Calculated properties

monoclinic Al7InAs7Sb (space group Cm, #8), Sn substituting for As (site 1 of 7), on 1 of 21 sublattice sites by DFT-HSE06 → calculated largest gap near E_F 1.493 eV, calculated E_gap (HOMO-LUMO) 0.000 eV
Zr3PdZn2 (space group P4/mmm) by DFT-HSE06 (remark: doubtful: it includes the strain energy of another functional's geometry) → E_f -0.40 eV per atom
Zn3Se2Te (space group I-4m2), (100) surface, 6.1 Å film by DFT-r2SCAN → surface energy per unit area 0.40 J/m²
tetragonal Y2Sb(0 0 1) surface (space group P4/nmm, #129), thickness t = 8.4 Å by DFT (LDA) → N(E) within ~0.2 eV of E_F 0.868 states/eV per atom
orthorhombic ZnZr2N(0 0 1) surface (space group Cmcm, #63), thickness t = 4.4 Å by DFT-PBEsol → surface energy per unit area 1.74 J/m²
Co3NiCu3 (space group Imm2), (010) surface, 3.5 Å film by DFT-PBEsol → surface energy per unit area 2.37 J/m²
tetragonal Zr2AsN(1 1 0) surface (space group P4/mmm, #123), thickness t = 7.6 Å by DFT-r2SCAN → mean distance to the closest neighbouring atom 2.350 angstrom, film thickness t from the outermost nuclear positions 6.203 angstrom, shortest interatomic contact 2.122 angstrom
CdZn2S3 (space group Imm2), (100) surface, 5.8 Å film by rev-vdW-DF2 → VBM depth below vacuum 6.08 eV
tetragonal MnTa3(1 1 0) surface (space group P4/mmm, #123), thickness t = 6.6 Å by DFT-r2SCAN → mean distance to the closest neighbouring atom 2.644 angstrom, film thickness t from the outermost nuclear positions 4.448 angstrom, shortest interatomic contact 2.511 angstrom
Zn2RuSi, (10-10)-oriented slab, film thickness ~10 Å, plane indexed on the ordered lattice, Co replacing the outermost Ru atoms by DFT-PBEsol (remark: doubtful) → N(E) within ~0.2 eV of E_F 0.424 states/eV per atom
monoclinic Ti3Se3S2Te (space group Cm, #8) by vdW-DF-cx (remark: doubtful: it includes the strain energy of another functional's geometry) → alloy formation enthalpy from the P31m parent compounds Ti3S5Te and Ti3Se5Te -4.032 meV per atom
orthorhombic AgCoRuNb (space group Pmmm, #47) by DFT-HSE06 (remark: doubtful: it includes the strain energy of another functional's geometry) → E_f 0.08 eV per atom